DFT results

We ran DFT-r2SCAN on ordered Ge0.4375Si0.5625 (P1) and found that its volume is 21.2 Å³/atom.
When MoSe (P63/m) is calculated with DFT-r2SCAN, the energy of formation is -0.50 eV/atom. Measurements on Mo6Se6 (phase not stated) find a formation enthalpy of -478.4 kJ/mol (298 K, fluorine combustion calorimetry).